Compound  Space group  Case  Theory  Remark  Isotropic ¹³C hyperfine coupling constant [MHz]  b(¹³C) (where A∥ = a + 2b) [MHz]  ∫(ρ↑ − ρ↓) dV over the atom's Voronoi cell [electrons]
4H-silicon carbide  P6_3mc  Sc–O defect pair (Sc_{Si}–O_{i}), 4H polytype, charge +1, spin 1, on the quasi-cubic site of Si, about C1 symmetry, nucleus: C with 1 O at 1.37 Å, 2 Si at 1.83 Å and 1 Sc at 2.48 Å, with the most spin  PBEsol on HSE06 geometries  the ground state is unsure  25.2  24.4  0.507